{"compound": "Ti2RhPtGa2", "space_group": "P-6m2", "method": "r2SCAN meta-GGA", "density of states within about 0.4 eV of the Fermi level [states/eV per atom]": 0.582}